Calculated properties

With PET-OMAD-S (machine-learned potential), we obtain for CsCl-type MoTa an alloy formation energy referenced to the Im-3m phases of molybdenum and tantalum of -171.0 meV/atom.
With PET-OMAD-S (machine-learned potential), we obtain for Mo3Ta (#225) an alloy formation energy referenced to the Im-3m phases of molybdenum and tantalum of -103.5 meV/atom.
With EAM (force field), we obtain for MoTa3 (#123) an alloy formation energy referenced to the Im-3m phases of molybdenum and tantalum of -71.55 meV/atom.